## Cs2Ag2CrS4 [Fddd]
r²SCAN+rVV10 results
remark: the magnetic order is undecided
net magnetic moment μ: 0.2 Bohr magnetons per atom

## YOI [R-3m]
HSE06+D3 results
net magnetic moment μ: 0.0 Bohr magnetons per atom

## Co2NiGe2 [P-6m2]
r²SCAN results
net magnetic moment μ: 0.0 Bohr magnetons per atom

## BPO4 [Cc]
r²SCAN results
net magnetic moment μ: 0.0 Bohr magnetons per atom

## LiBeH3 [Cc]
r²SCAN results
net magnetic moment μ: 0.0 Bohr magnetons per atom

## BaCaCdSb2 [Cmc21]
r²SCAN+rVV10 results
net magnetic moment μ: 0.0 Bohr magnetons per atom

## FeCoSi [P-3m1]
r²SCAN+rVV10 results
net magnetic moment μ: 1.0 Bohr magnetons per atom

## Fe5CoP3 [Amm2]
r²SCAN results
net magnetic moment μ: 0.9 Bohr magnetons per atom